Computed values

IrPd₂Zn₅ (I4/mmm, tetragonal), (100) face, 3.9 Å film by r2SCAN (remark: doubtful) -> N(E) within ~0.2 eV of E_F 0.438 states/eV per atom
LaCuAlSi2 (I-4m2) by r2SCAN+SOC -> N(E) within ~0.2 eV of E_F 0.403 states/eV per atom
HfPd₂Cu (Pmmn, orthorhombic), (100) face, 4.5 Å film by PBEsol -> N(E) within ~0.2 eV of E_F 0.462 states/eV per atom
Y3Ge2Si2 (C2/m), (001) surface, 13.4 Å film by LDA -> N(E) within ~0.2 eV of E_F 0.479 states/eV per atom
Y₆ZnSe₅ (C2/m, monoclinic), (010) face, 18.2 Å film by PBEsol -> N(E) within ~0.2 eV of E_F 0.415 states/eV per atom
Ti₃FeRh₂ (P4/mmm, tetragonal), (110) face, 8.2 Å film by r2SCAN -> N(E) within ~0.2 eV of E_F 0.777 states/eV per atom
Hf₃Co₂Cu (P4/mmm, tetragonal) by HSE06 -> N(E) within ~0.2 eV of E_F 0.626 states/eV per atom
Hf₂CoAu (P2₁/m, monoclinic), (010) face, 8.3 Å film by LDA -> N(E) within ~0.2 eV of E_F 0.799 states/eV per atom
NaNiO₂ (Pmmn, orthorhombic) by mBEEF (remark: doubtful: a missing or small moment may come from starting with too little spin, or none) -> N(E) within ~0.2 eV of E_F 0.231 states/eV per atom
westerveldite (FeAs), (001) face, 8.9 Å film by r2SCAN (remark: not the ground state) -> N(E) within ~0.2 eV of E_F 0.579 states/eV per atom, spin polarisation near the Fermi level -23.56 %, largest single-site spin moment (m_max) 2.488 Bohr magnetons
Ta2MoCo (P4/mmm) by r2SCAN -> N(E) within ~0.2 eV of E_F 0.754 states/eV per atom, average Fermi velocity 3.545 10⁵ m/s
Ca2Pd2In3 (C2/m), (001) surface, 13.6 Å film by r2SCAN+D3(BJ)-ATM -> N(E) within ~0.2 eV of E_F 0.624 states/eV per atom
CaPtZnAl₂ (I4mm, tetragonal), (100) face, 12.4 Å film by LDA -> N(E) within ~0.2 eV of E_F 0.573 states/eV per atom
Sc₂MnRh₃ (P3̄m1, trigonal) by HSE06 -> N(E) within ~0.2 eV of E_F 0.225 states/eV per atom, spin polarisation near the Fermi level -11.63 %, largest single-site spin moment (m_max) 4.287 Bohr magnetons
CaAu₄Cd₂ (I4/mmm, tetragonal), (100) face, 10.6 Å film by r2SCAN (remark: doubtful) -> N(E) within ~0.2 eV of E_F 0.370 states/eV per atom
YCoGa (P6̄2m, hexagonal), (101̄0) face, 11.9 Å film by HSE12s -> N(E) within ~0.2 eV of E_F 0.594 states/eV per atom
La₃Pt₃P₂ (Cmcm, orthorhombic), (001) face, 7.7 Å film by r2SCAN+SOC -> N(E) within ~0.2 eV of E_F 0.601 states/eV per atom
SrPd₂Al (R3̄m, rhombohedral), (101̄0) face, 10.0 Å film by optB88-vdW (remark: doubtful) -> N(E) within ~0.2 eV of E_F 0.498 states/eV per atom
HfCoGe₂ (P4/nmm, tetragonal), (100) face, 11.3 Å film by PBEsol -> N(E) within ~0.2 eV of E_F 0.532 states/eV per atom
BaPtBi₃ (Pmn2₁, orthorhombic), (010) face, 13.1 Å film by r2SCAN -> N(E) within ~0.2 eV of E_F 0.442 states/eV per atom
C40 NbSi₂, (112̄0) face, 6.4 Å film by LDA (remark: doubtful) -> N(E) within ~0.2 eV of E_F 0.457 states/eV per atom
Ba₄SbS₂ (Cmcm, orthorhombic), (010) face, 14.6 Å film by r2SCAN+D4 -> N(E) within ~0.2 eV of E_F 0.569 states/eV per atom
Co₃PdNi₂ (P4/mmm, tetragonal) by PBEsol -> N(E) within ~0.2 eV of E_F 1.226 states/eV per atom, spin polarisation near the Fermi level -75.10 %, largest single-site spin moment (m_max) 1.762 Bohr magnetons
WAl (Fd-3m), (111) surface, 10.8 Å film by mBEEF -> N(E) within ~0.2 eV of E_F 0.497 states/eV per atom
Mn₃Ge₂ (R3̄m, rhombohedral), (101̄1) face, 16.8 Å film by PBEsol (remark: doubtful: the cells may be in different spin or electronic states, so their differences needn't come from the stated change) -> N(E) within ~0.2 eV of E_F 0.842 states/eV per atom, spin polarisation near the Fermi level 17.48 %, largest single-site spin moment (m_max) 2.154 Bohr magnetons
Pt3CuAl6 (P3m1), (11-20) surface, 4.2 Å film by PBEsol (remark: doubtful) -> N(E) within ~0.2 eV of E_F 0.439 states/eV per atom
LaYGe3 (Cmcm), (001) surface, 8.0 Å film by HSE06 (remark: doubtful) -> N(E) within ~0.2 eV of E_F 0.330 states/eV per atom
WRuNiSi₃ (R3m, rhombohedral), (112̄0) face, 5.8 Å film by PBEsol -> N(E) within ~0.2 eV of E_F 0.709 states/eV per atom
MgRuGa (Amm2, orthorhombic), (100) face, 14.7 Å film by mBEEF -> N(E) within ~0.2 eV of E_F 0.398 states/eV per atom
CaTaGe (P4/nmm, tetragonal) by HSE06 -> N(E) within ~0.2 eV of E_F 0.394 states/eV per atom
Ta₂Pt₄Ni₃ (C2/m, monoclinic), (001) face, 7.5 Å film by HISS -> N(E) within ~0.2 eV of E_F 0.626 states/eV per atom
D024 TiPt3 (P63/mmc), (0001) surface, 11.2 Å film by optB88-vdW -> N(E) within ~0.2 eV of E_F 0.580 states/eV per atom